Computed values

According to GGA-PBEsol, ordered V2In0.5Al0.5C [P-6m2] has a N(E) within ~0.2 eV of EF of 0.593 states/eV per atom, a Voigt–Reuss–Hill shear modulus of 127.6 GPa, a Hill Young's modulus EH of 308.6 GPa, an elastic stiffness constant C11 of 345.9 GPa, an elastic stiffness constant C12 of 78.66 GPa and an elastic stiffness constant C13 of 107.7 GPa. At the HSE level, CaFeSn3 [I4mm] (remark: doubtful: it includes the strain energy of another functional's geometry) shows an enthalpy of formation of -0.04 eV/atom. At the r²SCAN level, V_{Hf}[0] (next to 3 C and 1 N) in Hf2CN [R3m] (28 atoms per supercell) shows a mean radial displacement of the defect's first coordination shell (positive outward) of 0.242 Å and a largest displacement of a host atom of 0.299 Å. According to HSE, the ordered Hg0.2Zn0.8S0.6Se0.4(100) surface [Imm2] (film thickness 7.9 Å) has a calculated band gap Eg of 2.47 eV. At the LDA level, Ba6Mg7 [R-3m] shows a N(E) within ~0.4 eV of EF of 0.994 states/eV per atom. According to r2SCAN+SOC, the Pd2AuSn4(10-11) surface [R-3m] (film thickness 7.5 Å) (remark: doubtful: it includes the strain energy of another functional's geometry) has a specific surface energy of 0.66 J/m². At the HSEsol level, Cl_{S} (site 1 of 2) in MgCu2SiS3Se [Cm] (substitution level 1/15) shows a calculated max. energy gap near EF of 1.341 eV, a calculated energy gap between occupied and unoccupied states of 1.341 eV, a total magnetic moment per cell of 1 μ_B and a max. atomic spin moment ms of 0.262 μ_B. At the r2SCAN+SOC level, the (11-20) surface of CdInAsS [R3m] (8.5 Å film) shows a calculated band gap Eg of 1.64 eV. According to AM05, V_{Zr}[0] (4-fold site) in LaZr2NbO8 [C2] (24 atoms per supercell) has a total magnetic moment per cell of 4 μ_B and a max. atomic spin moment ms of 0.645 μ_B. According to rev-vdW-DF2, the TaPd5Al4(101) surface [P4/mmm] (film thickness 11.6 Å) has a work function of 4.33 eV. At the r²SCAN level, Cd_{Mg} in Ca2MgCu2 [P-3m1] (substitution level 1/6) shows a lattice parameter a of 4.360 Å, a c-axis length of 8.031 Å, an average distance from the impurity site to the 6 nearest atoms of 2.598 Å and a ΔV/V (per-atom volumes) of -0.009 %. According to GGA-PBEsol, Mn2PAs [Pmn21] has an enthalpy of formation of -0.52 eV/atom. According to r2SCAN+SOC, V_{Ba}[0] in BaSrPt [P3m1] (27 atoms per supercell) has a N(E) within ~0.4 eV of EF of 0.501 states/eV per atom. At the r²SCAN level, AgSbSe [Pnma] (remark: doubtful: the gap is so narrow that the bands may be crossed or inverted) shows a calculated band gap Eg of 0.14 eV. According to GGA-PBEsol, a (11-20) slab of potassium hexafluoroiridate(V) [R-3m] (film thickness 3.8 Å) has a work function of 6.68 eV. According to GGA-PBEsol, the cesium nonachlorodibismuthate(10-11) surface [P321] (film thickness 10.8 Å) has an E_vac − E_CBM of 3.24 eV. According to rVV10, a nanosheet of CdMn2Br6 [P-31m] (1-layer) has a total magnetic moment per atom of 1.11 μB/atom. At the HSE level, Na substituting for Zr (8-fold site) in ZrNiCuAl [P-6m2] (1 in 8) shows a N(E) within ~0.4 eV of EF of 0.424 states/eV per atom. At the HSE level, V_{Ta}[0] in a sheet of TaOI2 (32 atoms per supercell) shows a valence band maximum below the vacuum level of 5.40 eV. According to r²SCAN, V_{Pt}[0] (11-fold site) in Pt5SnP [P4/mmm] (28 atoms per supercell) has a largest displacement of a host atom of 0.104 Å. At the r²SCAN level, CoMnS3 [P21/m] (remark: doubtful; without LO-TO splitting) shows a highest Γ-point phonon frequency of 361 cm-1. According to HSE, cadmium diarsenide [P4_12_12] has an atomic volume of 27.6 A^3/atom. At the HSE level, As_{O} (next to 2 Ni and 1 W) in nickel(II) tungstate [P2/c] (substitution level 1/16) (remark: not the ground state) shows a lattice parameter a of 4.686 Å, a cell parameter along the b axis of 5.794 Å, a c-axis length of 5.033 Å, an average distance from the impurity site to the 3 nearest atoms of 2.162 Å and a ΔV/V (per-atom volumes) of 5.822 %. At the TASK level, the (110) surface of CsPdCl3 [Ibam] (8.3 Å film) shows a calculated smallest direct gap of 1.645 eV.